bilayer of α-In2Se3 (fourfold side up) on α-In2Se3 (fourfold side down) midway between AbBcA BaCcB and AbBcA CbAaC stacking, compressed along the stacking direction at 0.5 GPa, stacking written bottom first, anions in caps; optB86b-vdW (remark: not checked against measurements; a layer's own planes slip at some shifts, so it may keep its form only by symmetry; sensitive to the choice of valence shells); energy (enthalpy) relative to AbBcA BaCcB stacking: 30.17 meV per unit cell; distance from the top atomic plane of the lower layer to the bottom atomic plane of the upper layer: 2.972 Å